Within RPBE ΔSCF on r2SCAN+rVV10 geometries, a surface Ru atom (bonded to 6 Al and 4 Ru, and to 2 Cl of the adsorbate; 0.1 Å above the adsorbate-free surface's top heavy atom) beside reacted Si2Cl6 (split into Cl3Si2 (on Ru) and 3 × Cl (on Al and Ru)) on bare RuAl (110) substrate (surface coverage 1.00 nm⁻²) (remark: its lab check passed, but had no case like this; other products may be lower) is found to have a core-level Ru 3d5/2 binding-energy shift (relative to the substrate's own line) of 0.29 eV.